crystal & space group & theory & E_surf [J m-2] \\
\hline
(131)-oriented Y₆N₅ surface & C2/m & r2SCAN meta-GGA & 1.09 \\